First-principles data

PBEsol at r2SCAN's lattice run on sinoite (disilicon dinitride oxide), C_{N}–Al_{Si} center, C1 geometry, q = 0 finished: mean separation of the defect's carbon atom from 2 neighbouring silicon atoms = 1.812 Å